First-principles data

Formula  Symmetry  System  Method  Result
fergusonite-type EuO4Ta  -  -  r2SCAN+rVV10  volume 12.6 Å³ per atom
CaCs2H4  I4/mmm  -  DFT (r2SCAN)  electronic permittivity by r2SCAN 3.07
stannite CuZn2GaSe4  I-42m  -  r2SCANh  net moment 0.00 μB per atom
CsCl-type LuPd  Pm-3m  -  DFT (r2SCAN)  shear modulus 39 GPa; Young's modulus 106 GPa
Cu2F6Ni  P2_1/c  -  r2SCANh  theoretical band gap 2.90 eV
Na2Se2Zn  Ibam  -  DFT (r2SCAN)  shear modulus 12.8 GPa; Young's modulus 34 GPa
F8NbTi  Cmmm  -  hybrid DFT (HSE06)  energy of formation -3.32 eV per atom
BiLiS2  I4_1/amd  -  HSE06+D3  theoretical band gap 1.00 eV
C4MoTa3W  R3m  -  DFT (r2SCAN)  bulk modulus 327 GPa
F4LiMn  P2_1/c  element: Li  r2SCAN+U  mean binding energy of the Li 5.79 eV per atom; mean voltage for removing all the Li 5.79 V; swelling with the Li, against the emptied crystal 11.9 %; energy above rivals with all the Li removed 43 meV per atom; specific energy as a cathode for Li 1125 Wh/kg
post-perovskite CaO3Pt  -  -  hybrid DFT (HSE06)  theoretical band gap 3.17 eV
AlCu3Li2  P-3m1  -  DFT (r2SCAN)  energy of formation -0.11 eV per atom
N2TaZr  Pnma  -  DFT (r2SCAN)  net moment 0.00 μB per atom
Br5Pd2Rb  C2/c  -  r2SCAN+rVV10  net moment 0.00 μB per atom
BNScTi  Cmcm  -  DFT (r2SCAN)  net moment 0.00 μB per atom
CuTe3TiTl  P2_1/m  -  r2SCAN+rVV10  energy of formation -0.55 eV per atom
KNbSe3  Cmc2_1  -  r2SCAN+rVV10  density 4.50 g/cm³; cohesive energy 4.25 eV/atom; states at Fermi level 0.102 per eV per atom
AsCoMn  P6_3/mmc  -  DFT (r2SCAN)  density 7.83 g/cm³; energy above competing phases 191 meV/atom; cohesive energy 3.75 eV/atom; states at Fermi level 0.45 per eV per atom
BrCs2I6Tl3  P4mm  -  r2SCAN+rVV10  density 5.19 g/cm³; energy above competing phases 38 meV/atom; cohesive energy 2.55 eV/atom
PPaS  P4/nmm  -  r2SCAN+rVV10  energy of formation -1.52 eV per atom
SrLa3Co2O8  Cm  -  r2SCAN+U  density 6.71 g/cm³; energy above competing phases -16 meV/atom
Sr2InTaO6  Fm-3m  -  DFT (PBE)  energy of formation -2.63 eV per atom
CuNiO(PO4)  C2/m  -  DFT (r2SCAN)  energy of formation -1.56 eV per atom
CaF3H3O  R3c  -  DFT (PBE)  energy of formation -2.26 eV per atom